bare TiN(100), reaction SiMe3(NHSiMe3) → SiMe3* + NHSiMe3* (SiMe3(NHSiMe3) = hexamethyldisilazane), 1.16 nm² cell / optB88-vdW//r2SCAN+rVV10 (remark: r2SCAN+rVV10 missed its lab check on barriers; crowded by its periodic images) / activation barrier from the adsorbed state: 1.39 eV / apparent barrier (transition state vs. separated reactants): 0.40 eV
amorphous Si3N4 with 4.3 NH2 and 4.3 NH per 100 Å² of surface, reaction N-H* + butanal → N-(butanal·H)*, cell footprint 1.16 nm², gas pressure set to 10 Pa / transition-state theory on r2SCAN+rVV10 (remark: this method missed its lab check on sticking probabilities; its edge-sharing tetrahedra may be unusually reactive; one patch of a glass that a learned potential made; the slab has a lower form; with estimated vibrations) / base-10 logarithm of the Arrhenius A factor for reaction from the adsorbed precursor state in s⁻¹ at 250 °C: 11.2 / decadic logarithm of the rate coefficient in s⁻¹ for reaction out of the adsorbed state at 250 °C: 4.3
clean W(110) surface, reaction HfCp2Cl2 → Hf(C5H5)2Cl* + Cl* (HfCp2Cl2 = dichlorobis(cyclopentadienyl)hafnium) at a full inhibitor layer of acetic acid (bound by AcOH → C2H3O2* + ½ H2; 7.4 per nm²), cell footprint 1.48 nm², gas pressure set to 10 Pa / transition-state theory on r2SCAN+rVV10 (remark: not checked against measurements; from a constrained structure, not a true saddle; with estimated vibrations) / base-10 logarithm of the Arrhenius A factor for reaction from the adsorbed precursor state in s⁻¹ at 250 °C: 12.0 / decadic logarithm of the rate coefficient in s⁻¹ for reaction out of the adsorbed state at 250 °C: -50.6
atomic O on CO-precovered Rh(111) (9.9 CO/nm²), supercell area of 1.01 nm² / rev-vdW-DF2 (remark: this method missed its lab check on clean surfaces) / formation energy w.r.t. H2O(g) + H2(g): 0.81 eV / change in E_ads with respect to the pristine surface (positive = less strongly bound): 0.60 eV
SiClF/Mo5Si3(110) (Si-terminated) / rev-vdW-DF2 (remark: this method missed its lab check) / E_f (vs. HF(g), SiH4(g), HCl(g), H2(g)): -3.02 eV
face-centered cubic iridium, diffusion of the Ag(Ir)-v(Ir) complex, path: the lowest for long-range travel / PBEsol (remark: this method missed its lab check) / minimum eigenvalue of ΔPij = Pij(saddle) − ⟨Pij(ground state)⟩, averaged over orientations, P being the elastic dipole tensor (positive for expansion): -2.6 eV / ΔP2 (ΔP1 ≤ ΔP2 ≤ ΔP3), principal values of the saddle-point elastic dipole minus the orientation-averaged ground-state dipole, positive = expansive: 5.8 eV / max. principal value of the migration dipole tensor, transition state minus orientational average of the ground state (> 0 for expansion): 20.3 eV
gas-phase reaction AlMe2Ph → AlMe2 + Ph / ωB97M(2)//PBE0-D3(BJ) (remark: not checked against measurements) / enthalpy of bond dissociation at 298 K: 401.1 kJ mol⁻¹
gas-phase reaction e + CH2FCl → CH2Cl + F⁺ + 2e / B2GP-PLYP-D3(BJ)//ωB97X-D3(BJ) (remark: this method's mean absolute error is over its lab check's limit) / reaction threshold energy from thermochemistry at 0 K: 21.96 eV
amorphous In-Ga-Zn-O (In:Ga:Zn = 1:3:2), O atom (bonded to 1 In, 1 Ga and 2 Zn; 3.97 Å from the defect) at an O vacancy (charge +2; the missing O was bonded to 1 In, 1 Ga and 1 Zn; nearest metals Zn at 2.4 Å, In at 2.9 Å, Ga at 3.2 Å, Ga at 3.3 Å and Ga at 3.4 Å) / HSE06 on r2SCAN geometries (remark: such values missed their lab check; a learned potential made the glass) / ¹⁷O quadrupole coupling constant (C_Q): -2.39 MHz
tetragonal CaAl4 [I4/mmm] / r²SCAN (remark: not checked against measurements) / Ca s contribution to the projected density of states at the Fermi level: 4 % / Ca p contribution to the projected density of states at the Fermi level: 1 % / Ca d contribution to the projected density of states at the Fermi level: 8 % / Al s contribution to the projected density of states at the Fermi level: 22 % / Al p contribution to the projected density of states at the Fermi level: 62 % / Al d contribution to the projected density of states at the Fermi level: 4 %
gas-phase reaction GeF3Cl → GeF3 + Cl / PBE0-D3(BJ) / enthalpy of bond dissociation at 298 K: 384.6 kJ mol⁻¹ / molar reaction entropy Δ_rS_m at 298 K and 1 bar: 139 J/(mol K)
CH3C(C)CH* → CH3C(C)C* + H* on Ru(0001) / harmonic transition-state theory on rev-vdW-DF2 (remark: this method missed its lab check on barriers) / base-10 logarithm of the forward reaction rate constant in s⁻¹ at 200 °C: 7.6 / base-10 logarithm of the forward reaction rate constant in s⁻¹ at 300 °C: 8.6 / base-10 logarithm of the forward reaction rate constant in s⁻¹ at 400 °C: 9.3 / log10 of the reverse reaction rate per site in s⁻¹ at unit coverages and 300 °C: 8.3
wurtzite GaN [P63mc], N on Ga's site, charge +3, spin 1/2, about Cs symmetry, nucleus: Ga with 4 N at 1.93 to 1.97 Å, 4.96 Å from the atom with the most spin / r2SCAN on HSE06 geometries / ⁶⁹Ga quadrupolar coupling constant CQ: 11.9 MHz / atomic spin population (Voronoi partitioning): 0.000 electrons
gaseous Nb(O)H2⁺, triplet, rearranged, cation of: dihydridooxoniobium / ωB97X-D3(BJ) (remark: a ground state's spin is unsure) / net Hirshfeld charge on the Nb atom: 1.10 e / net Hirshfeld charge on the O atom: -0.27 e / Hirshfeld charge on each H atom: 0.09 e / Hirshfeld spin density on Nb: 1.98 / Hirshfeld spin density on O: -0.07 / Hirshfeld spin population per H atom: 0.04
N dangling bond (backed by three Ga) with added H near the interface of SiO2 on GaN(1-100), 0.9 Å from interface 2 on the GaN side / r²SCAN (remark: one site in one model; a lower structure may be missing; not checked against measurements) / passivation energy ΔE_pass w.r.t. molecular H2 at EF − E_VBM = Eg/2 in GaN (< 0 if exothermic): -2.36 eV
N occupying the oxygen site in amorphous 3:2:1 In-Ga-Zn oxide, O site originally coordinated by Ga (2.00 Å) and three In (2.15, 2.17, 2.23 Å), EF at the CBM, referenced to ½N2 and ½O2 / HISS (remark: a learned potential made the glass; not checked against measurements, and a related check on crystals missed; one site in one model) / formation energy in charge state +1: 6.46 eV / formation energy in charge state -1: 4.15 eV